First-principles data

- Y2Se2Te in Immm, No. 71: DFT-LDA hole mass (harmonic mean over directions) 0.287 m_e, shear modulus (Hill average) 24.07 GPa, Young's modulus (Hill average) 61.12 GPa, Poisson's ratio (Hill average) 0.270, longitudinal speed of sound in a polycrystal 3.841 km/s
- Si2SSe3 in C2, No. 5: optB88-vdW hole mass (harmonic mean over directions) 1.009 m_e
- SrBi2HfO6 in R3, No. 146: TASK (remark: doubtful) hole mass (harmonic mean over directions) 4.594 m_e
- Li2Sr2BrCl5 in P1, No. 1: r2SCAN+rVV10 (remark: doubtful) hole mass (harmonic mean over directions) 1.484 m_e
- B4Se4ClF3 in Amm2, No. 38: r2SCAN+D3(BJ) hole mass (harmonic mean over directions) 0.797 m_e, highest zone-centre vibration of the computed cell 1363 cm⁻¹, energy of mixing from BSeF and BSeCl in the Amm2 structure 4.089 meV/atom
- AcAg2BS4 in I222, No. 23: TPSS hole mass (harmonic mean over directions) 0.459 m_e
- HfZr2SiO8 in P-42m: GGA-PBEsol (remark: doubtful: two programs disagree under PBEsol) hole mass (harmonic mean over directions) 3.081 m_e
- InAl4P3As2 in I-4m2, No. 119: DFT-LDA hole mass (harmonic mean over directions) 0.293 m_e, shear modulus (Hill average) 42.19 GPa, Young's modulus (Hill average) 107.5 GPa, elastic constant C11 145.4 GPa, elastic constant C12 33.93 GPa
- Na2TlBiI4Br2 in P1, No. 1: vdW-DF-C09 hole mass (harmonic mean over directions) 1.032 m_e
- FrLiMgTeSe in C2221, No. 20: r²SCAN (remark: doubtful) hole mass (harmonic mean over directions) 1.466 m_e
- SrGa2Se2Te2 in Cccm, No. 66: r²SCAN (remark: doubtful: two programs disagree under PBEsol) hole mass (harmonic mean over directions) 0.615 m_e
- Ba6ZrS8 in Fm-3m, No. 225: GGA-PBEsol (remark: doubtful) hole mass (harmonic mean over directions) 0.796 m_e